## La3YTi4O12 in Im-3m
PET-OMat-S (machine-learned potential) results
lowest optical phonon at the zone centre (negative if imaginary): -188.8 cm⁻¹

## alpha-PbO2-type SnO2 in Pbcn, -2% biaxial strain in the (010) plane
PBEsol results
lowest optical phonon at the zone centre (negative if imaginary): 139.8 cm⁻¹
mean electronic relative permittivity: 4.649
long-wavelength refractive index (mean over directions): 2.156
experiment: unstrained SnO2 (P42/mnm): refractive index 2 (mean index); unstrained SnO2 (rutile, P42/mnm): electronic permittivity 4 (directional average)

## HfCr2N3 in I4/mmm
MACE-MPA-0 (machine-learned potential) results
lowest optical phonon at the zone centre (negative if imaginary): 83.20 cm⁻¹

## boron nitride in Fmm2, uniaxial [010] strain of +1%
GFN1-xTB (tight binding) results
lowest optical phonon at the zone centre (negative if imaginary): 635.8 cm⁻¹

## Sr2MoWO8 in I-4
PET-MAD-S 1.6 (machine-learned potential) results
lowest optical phonon at the zone centre (negative if imaginary): 84.54 cm⁻¹

## HfSnS2Se2 in P3m1, under 1 GPa pressure
MACE-MPA-0+D3(BJ) (machine-learned potential) results
lowest optical phonon at the zone centre (negative if imaginary): 20.82 cm⁻¹

## CoRh in P-6m2
MACE-MPA-0 (machine-learned potential) results
lowest optical phonon at the zone centre (negative if imaginary): 157.1 cm⁻¹

## NiHfO3 in R-3
PET-OMat-S (machine-learned potential) results
lowest optical phonon at the zone centre (negative if imaginary): 119.9 cm⁻¹

## MgSnO2 in P4mm, under 2 GPa pressure
PBE+D3(BJ) results
lowest optical phonon at the zone centre (negative if imaginary): 212.0 cm⁻¹

## GaAlNP in P3m1
PET-OMat-S (machine-learned potential) results
lowest optical phonon at the zone centre (negative if imaginary): 121.9 cm⁻¹

## PbLaFeTiO6 in F-43m
MACE-MPA-0 (machine-learned potential) results
lowest optical phonon at the zone centre (negative if imaginary): -188.5 cm⁻¹

## silicon(IV) selenide in Ibam, -1.5% equibiaxial strain in (100)
PBE+D3(BJ) results
lowest optical phonon at the zone centre (negative if imaginary): 56.59 cm⁻¹
mean electronic relative permittivity: 5.790
long-wavelength refractive index (mean over directions): 2.406

## tetragonal PbTiO3 in P4mm, +1% biaxial strain in the (001) plane
PBEsol results
lowest optical phonon at the zone centre (negative if imaginary): 73.34 cm⁻¹
mean electronic relative permittivity: 7.388
long-wavelength refractive index (mean over directions): 2.718
experiment: unstrained PbTiO3 (P4mm): electronic permittivity 7 (300 K); unstrained PbTiO3 (tetragonal, P4mm): refractive index 2.75 (at 589 nm)

## zirconium monosilicide in Cmmm
PBE results
lowest optical phonon at the zone centre (negative if imaginary): 104.3 cm⁻¹

## WS3 in Pm-3m, +1.5% biaxial strain in the (001) plane
r2SCAN results
remark: doubtful
lowest optical phonon at the zone centre (negative if imaginary): -107.6 cm⁻¹

## Cu3Ga in Pm-3m
LDA results
lowest optical phonon at the zone centre (negative if imaginary): 161.2 cm⁻¹